[r2SCAN] Ca3Ta3WN8 (R-3m, rhombohedral): formation energy = -1.23 eV per atom
[r2SCAN] CoPd2Al8 (C2/m, monoclinic): formation energy = -0.44 eV per atom
[r2SCAN] Sr6Sn5N2 (Pmmn): formation energy = -0.73 eV per atom
[r2SCAN] Sr2AgAu7 (P-4m2, tetragonal): formation energy = -0.48 eV per atom
[r2SCAN] LiSrSi2 (Pnma): formation energy = -0.47 eV per atom
[r2SCAN] Ca3MgO (Pm-3m): formation energy = -1.24 eV per atom
[r2SCAN] Sc2ZrRh3Si3 (Amm2): formation energy = -1.13 eV per atom
[r2SCAN] La12Co6Te (Im-3, cubic): formation energy = -0.17 eV per atom